Formula  Case  Functional  Remark  (+5/+4) charge transition level above the VBM [eV]
4H-silicon carbide  Sr_C, on the 2a site with 4 Si neighbours at a mean 1.89 Å  G₀W₀@r2SCAN + r2SCAN relaxation energies  a charge may not be stable; an unsure finite-size correction; the host's gap may be too narrow; not converged with the cell's size; not checked against measurements  0.05